Computed values

crystal & system & method & remark & result \\
\hline
Ir(cyclo[C(CHCH3)CHCHCHCH])(cod) adsorbed on Ir(111) & cod: 1,5-cyclooctadiene & rev-vdW-DF2 & this method missed its lab check & ΔEf (vs. Ir(s), CH4(g), H2(g)) 11.64 eV \\
SiH adsorbed on Mo(110) precovered with 7.1 SiCl per nm² & 1.12 nm² cell & rev-vdW-DF2 & this method missed its lab check on clean surfaces & formation energy w.r.t. SiH4(g) + H2(g) -0.85 eV; weakening of adsorption relative to the clean surface (positive if weaker) 0.65 eV \\